First-principles data

AlMo2N [P63/mmc, hexagonal], neutral Al antisite on the Mo site (AlMo), 32 atoms/cell by r2SCAN meta-GGA → average DOS within approximately ±0.4 eV of the Fermi level 0.544 states/eV per atom
TaNb3N5 [Cm] by r2SCAN meta-GGA → average DOS within approximately ±0.4 eV of the Fermi level 0.209 states/eV per atom, mixing energy relative to Ta4N5 and Nb4N5 in the I4/m structure -8.345 meV/atom